Computed values

rev-vdW-DF2 gives a 5-atom Ir cluster on α-cristobalite SiO2(101) with 4.9 single silanols per nm² (unreacted with the surface) (remark: the same calculation in r2SCAN+rVV10 missed its lab check; may include a change of the surface itself; rests on an intact structure that is metastable against reacting with the surface; the flat form isn't level) an energy of the heaped or upright form less the flat-lying form of 0.23 eV.
r2SCAN+rVV10 gives Rh_6 cluster on the clean TiN(100) surface (unreacted with the surface) (remark: this method missed its lab check; a larger cell may hold a lower, longer shape) an energy of the heaped or upright form less the flat-lying form of -0.55 eV.
r2SCAN+rVV10 predicts that a 2-atom Cu cluster on Si(100)-(2×1):Cl with one Cl on each dimer atom (unreacted with the surface) (remark: this method missed its lab check; an atom lies within the surface; rests on an intact structure that is metastable against reacting with the surface) has an energy of the heaped or upright form less the flat-lying form of 1.87 eV.
r2SCAN+rVV10 predicts that Ta5 cluster adsorbed on clean alpha-Al₂O₃(0001) (unreacted with the surface) (remark: this method missed its lab check; the flat form isn't level) has an energy of the heaped or upright form less the flat-lying form of 0.02 eV.
HSE06+D3(BJ)//r2SCAN+rVV10 predicts that Ta2 cluster on freestanding monolayer MoS₂ with one in 16 top S atoms missing (unreacted with the surface) (remark: the same calculation in r2SCAN+rVV10 missed its lab check; only one of the forms has an atom in the vacancy; rests on an intact structure that is metastable against reacting with the surface; the flat form isn't level) has an energy of the heaped or upright form less the flat-lying form of 4.59 eV.